Compound  Space group  Method  Electron–hole directional contrast (r2SCAN)
tetragonal AgTe₂Y  P4̄2₁m, no. 113  derived from a calculation of effective masses (r2SCAN on HSE06+D3's structure, without spin-orbit coupling)  1.1
rhombohedral In₂Te₆Zn₃  R3, no. 146  derived from a calculation of effective masses (r2SCAN on HSE06+D3's structure, without spin-orbit coupling)  2.6